Simulation summary

A neutral vacancy on the As sublattice (4-fold site) in Sr₃Cu₂Zn₂As₄ [P3̄m1, #164] (33-site supercell) was studied in DFT-HSE06, where its density of states within about 0.4 eV of the Fermi level equals 0.125 states/eV per atom.